Computed values

We ran r2SCAN+D3(BJ) on a sheet of Sn3TeSe8 [R-3m] (2 layers) and found that its electron affinity is 5.41 eV. When Cs2MoOBr5 (100) [I4mm, no. 107] (slab thickness = 7.5 Å) is calculated with HISS, the electron affinity is 3.95 eV. When FrCdI3 (001) [C2/m, no. 12] (slab thickness = 18.2 Å) is calculated with r2SCAN+D3(BJ)-ATM, the electron affinity is 2.67 eV. When Ta2NbO6 (101) [P42/mnm, no. 136] (slab thickness = 8.6 Å) is calculated with hybrid DFT (HSE06), the electron affinity is 4.46 eV. We ran optB86b-vdW on Al2MoO6 (100) [P42/mnm, no. 136] (slab thickness = 9.0 Å) and found that its electron affinity is 6.72 eV. When the (001) surface of TiSe2 [Fd-3m] (5.0 Å film) is calculated with vdW-DF3-opt2, the electron affinity is 5.30 eV. We ran DFT (r2SCAN) on BaMgY2O5 (100) [Immm, no. 71] (slab thickness = 3.8 Å) and found that its electron affinity is 1.39 eV. We ran HSE03 on Cs2PtF6 (11-20) [P-3m1, no. 164] (slab thickness = 6.2 Å) and found that its electron affinity is 2.46 eV. When a (11-20) thin film of SrHgO2 (thickness ~12 Å, Zn replacing the outermost Hg atoms) is calculated with DFT-PBEsol, the electron affinity is 2.21 eV. We ran SOGGA on MgZn2O3 (110) [C2221, no. 20] (slab thickness = 12.9 Å) and found that its electron affinity is 4.70 eV. When an isolated sheet of GaAl2Te3 [C2/m, no. 12] (1-layer-thick film) is calculated with HISS, the electron affinity is 3.03 eV. When RbNa2TaSe4 (100) [I-42m, no. 121] (slab thickness = 11.3 Å) is calculated with BEEF-vdW, the electron affinity is 4.04 eV. When tetragonal KBH4 (100) (slab thickness = 11.6 Å) is calculated with DFT (LDA), the electron affinity is 1.39 eV. We ran hybrid DFT (HSE06) on a sheet of HPbOI [C2/m] (1 layer) and found that its electron affinity is 2.76 eV. We ran WC on Ga2AlAsSe3 (010) [Cm, no. 8] (slab thickness = 7.7 Å) (remark: doubtful: the cells may differ in a second way, such as a distortion that only some of them made, so their differences needn't come from the stated change) and found that its electron affinity is 4.25 eV. When an isolated sheet of Sn3Se2S4 is calculated with DFT-PBEsol, the electron affinity is 5.20 eV.